Calculated properties

Formula & Symmetry & System & Method & Remark & Result \\
\hline
Rb2Cu2TiTe4 & C222, #21 & selenium incorporated on the tellurium sublattice (Se_{Te}), 1/16 substitution & HSE06 hybrid DFT & - & calculated largest spacing between adjacent energy levels near the Fermi level 1.611 eV; calculated E_gap (HOMO-LUMO) 1.611 eV \\
CoNi2 & - & (001)-cut slab, about 10 Å thick, with silicon in place of the outermost nickel & HSE03 & - & density of states within about 0.2 eV of the Fermi energy 0.340 states/eV per atom; electron spin polarization in an energy window around EF -16.27 %; maximum site-projected spin moment 2.197 μ_B \\
HfTa2Se6 & C2/m & - & r2SCAN meta-GGA & - & density of states within about 0.2 eV of the Fermi energy 0.482 states/eV per atom \\
VNi6Si & P4/mmm, #123 & - & vdW-DF3-opt1 & - & density of states within about 0.4 eV of the Fermi energy 0.850 states/eV per atom \\
Ca2RuIrO6 & C2/m & - & MACE-MPA-0 (machine-learned potential) & - & formation enthalpy -1.90 eV atom⁻¹ \\
inverse perovskite Ca3TlN & - & lead incorporated on the calcium sublattice (Pb_{Ca}), 1/24 substitution & DFT (PBEsol) & doubtful & substitution energy E_sub 1.14 eV \\
RhAu4 & I4/m, #87 & - & r2SCAN meta-GGA & - & density of states within about 0.2 eV of the Fermi energy 0.586 states/eV per atom \\
MnFe3Ni & R3m, #160 & - & MEAM (force field) & - & bulk modulus B0 168 GPa \\
PdIn & C2/m, #12 & neutral palladium antisite on the indium site (Pd_{In}) (next to 5 In and 6 Pd), 30-atom supercell & DFT-LDA & - & density of states within about 0.4 eV of the Fermi energy 0.401 states/eV per atom \\
SnGe7Se7Te & Pmm2 & neutral Se vacancy (site 3 of 5), 32-atom cell & HSE06 hybrid DFT & - & calculated largest spacing between adjacent energy levels near the Fermi level 0.229 eV; net μ_spin per cell 0.000 μ_B; maximum site-projected spin moment 0.000 μ_B \\
Cu3AsS4 & I-42m & Ir substituting for As, 1 in 4 & DFT-LDA & - & density of states within about 0.4 eV of the Fermi energy 0.259 states/eV per atom \\
CaO2 & Pna21 & (010) surface, 5.4 Å film & TM & doubtful: the run may have ended in a false, metastable or unconverged electronic or spin state & electron affinity χ 2.19 eV \\
MgSnCoF6 & P312 & - & r2SCAN meta-GGA & - & hole effective mass (harmonic mean over directions) 3.596 m₀; maximum site-projected spin moment 2.691 μ_B \\
Hf2MoPd(110) & Fm-3m, #225 & film thickness 11.5 Å & DFT (PBEsol) & - & calculated bandgap energy 0.00 eV \\
La3Zn2Al(110) & P4/mmm, #123 & film thickness 5.2 Å & BEEF-vdW & - & work function φ 3.00 eV \\
RuCo5Cu2 & P-6m2 & - & HISS & - & density of states within about 0.4 eV of the Fermi energy 0.382 states/eV per atom; electron spin polarization in an energy window around EF -41.68 %; maximum site-projected spin moment 2.030 μ_B \\